Calculated properties

r2SCAN meta-GGA gives D022 Al3Hf(112) with 7.8 O atoms per nm², deposited at random and annealed (configurational average (2 samples), supercell area A = 116 Å²) (remark: not checked against measurements) a fraction of reflected electrons that keep their in-plane wavevector of 0.43 and a fraction of electrons reflected into another band of 0.34.